vdW-DF run on 24R-silicon carbide (space group R3m, rhombohedral) finished: effective mass of electrons = 0.48 mₑ; vs lab value: SiC (α, wurtzite, P63mc): electron mass = 0.6 m_e
PBE+D3(BJ) run on WPI (space group P-6m2), at 4 GPa finished: volumetric strain = -4.208 %